DFT results

* BaMgGe (barium magnesium germanide) (space group P4/nmm), (001) face: r2SCAN surface energy 0.29 J/m²
* Ti$_{2}$BN (space group Pmma), (201) face: r2SCAN surface energy 2.77 J/m²
* TlAg$_{2}$Cu$_{2}$Na$_{7}$As$_{4}$ (space group P1), neutral $\mathrm{Vac_{Ag}}$, silver-rich environment: r2SCAN+rVV10 formation energy 0.89 eV
* K$_{3}$DySc$_{2}$O$_{6}$ (potassium dysprosium scandium oxide) (space group P6$_{3}$/mcm): HSE06 volume 14.4 Å³ per atom